First-principles data

a mean-field microkinetic model on r2SCAN+rVV10//rev-vdW-DF2 (worse than guessing on published processes) run on thermal ALD of Ru on Ru(0001) from Ru(CO)5, then NH3, doses: 10 Pa for 2 s then 100 Pa for 10 s, with 5 s purges (remark: this model missed its lab check; the model has no sink for the precursor's carbon, so any that stays limits growth; unlimited, CVD-like growth from an endless supply of gas) finished: net areal density of Ru atoms added per cycle at 100 °C = 1.9 atoms/nm²